DFT results

Calculations on In3Sc2(1 0 0) in P4/m, #83 (film 10.6 angstroms in thickness) with r²SCAN+SOC yield a density of states within about 0.2 eV of the Fermi level of 0.807 states/eV per atom.
With DFT (PBEsol), we obtain for Cu3O in P-31m a volume of 10.6 Å³/atom.
With DFT-LDA, we obtain for a neutral Sn vacancy (site 2 of 6) in CdSn6ZnO8 in Pm (32-atom cell) a density of states within about 0.4 eV of the Fermi level of 0.132 states/eV per atom.
With r2SCAN meta-GGA, we obtain for Zn5MnZr5Hf in Imm2, #44 a density of 7.868 g/cm³, a mean distance to the nearest neighbour of 2.809 Å, a lattice constant a of 4.666 Å, a lattice constant b of 13.90 Å, a lattice constant c of 6.615 Å and a mean distance from Zr to its 14 nearest neighbours of 3.046 Å.
Calculations on a neutral Mn vacancy (site 4 of 4) in TiTa3Mn8 in P3m1 (36-atom cell) with DFT (PBEsol) (remark: doubtful) yield a net spin moment of the cell of 1.425 μB.
Calculations on GaCuNb4C2(11-20) in P-6m2, #187 (film 4.7 angstroms in thickness) with MACE-MPA-0 (machine-learned potential) yield a surface energy of 2.11 J/m2.
With DFT (PBEsol), we obtain for Zn2PdMg4(0001) in R-3m, #166 (film 21.6 angstroms in thickness) a density of states within about 0.2 eV of the Fermi level of 0.362 states/eV per atom.
With DFT (PBEsol), we obtain for AuTlI6(0 1 0) in C2/m, #12 (film 11.2 angstroms in thickness) an ionization energy of 5.78 eV.
Calculations on a neutral Sb-on-Se antisite defect (site 1 of 4) in TlSbSe2 in P1, #1 (32-atom cell, μi = μi(pure element)) with r2SCAN meta-GGA (remark: doubtful: it includes the strain energy of another functional's geometry) yield a defect formation energy of 1.61 eV.
With PET-OMat-S (machine-learned potential), we obtain for RuSrGe3(11-20) in P63/mmc, #194 (film 6.1 angstroms in thickness) a surface energy of 0.66 J/m2.
Calculations on Zn5Pd6Y in Cmmm, #65 with DFT (PBEsol) yield a bulk modulus of 147 GPa.
Calculations on the (010) surface of K2CdSbH in P21/m (9.6 Å film) with HSE06 hybrid DFT yield a calculated band gap of 1.91 eV.
With r2SCAN meta-GGA, we obtain for Co2CaP2(1 0 0) in P4/nmm, #129 (film 11.5 angstroms in thickness) a surface energy of 1.16 J/m2.
With HSE06 hybrid DFT, we obtain for a Sb-on-Bi substitution in orthorhombic CrBiO3 (site fraction 1/8) (remark: not the ground state; doubtful: the cells may differ in a second way, such as a distortion that only some of them made, so their differences needn't come from the stated change) a lattice constant a of 5.569 Å, a lattice constant b of 7.862 Å, a lattice constant c of 5.424 Å, a mean distance from the doped site to its 8 nearest neighbours of 2.530 Å and a change in volume per atom of 2.652 %.
Calculations on Ag3AsS4 in I-42m, #121 with PET-OMat-S+D3(BJ) (machine-learned potential) yield a bulk modulus of 60 GPa.
With HSE06 hybrid DFT, we obtain for a W-on-Nb substitution (8-fold site) in Nb3NaO8 in Ibam, #72 (site fraction 1/6) (remark: doubtful: it includes the strain energy of another functional's geometry) a substitution energy of 3.13 eV.
With r2SCAN meta-GGA, we obtain for Cu2Nb(1 0 0) in I4/mmm, #139 (film 4.1 angstroms in thickness) a mean distance to the nearest neighbour of 2.480 Å, a distance between the film's outermost nuclei of 2.599 Å and a shortest distance between two atoms of 2.438 Å.
With SG4, we obtain for HfGa7 in Fm-3m a density of states within about 0.4 eV of the Fermi level of 0.465 states/eV per atom.
Calculations on a Zr-on-Ta substitution (6-fold site) in ZnTa3C2 in P63/mmc, #194 (site fraction 1/24) with LDA (VWN) yield a density of states within about 0.4 eV of the Fermi level of 0.395 states/eV per atom.
Calculations on the (010) surface of MgHgSe2 in Cm (6.4 Å film) with DFT-LDA (remark: doubtful: it includes the strain energy of another functional's geometry) yield a surface energy of 0.50 J/m2.
With HSE12s, we obtain for a (111) film of Pd6Zn2B (about 9 Å thick (on the ordered crystal's own axes), with Ni for the outermost Pd) (remark: doubtful) a density of states within about 0.2 eV of the Fermi level of 0.214 states/eV per atom.
With HSE12, we obtain for AgCaSb(0 1 0) in Pnma, #62 (film 4.6 angstroms in thickness) a calculated band gap of 1.18 eV.
With r2SCAN meta-GGA, we obtain for SnZr2HfO8 in P-42m, #111 an energy of formation of -3.30 eV/atom.
Calculations on Co4IrTi in F-43m, #216 with WC yield a net moment of 0.99 μB/atom.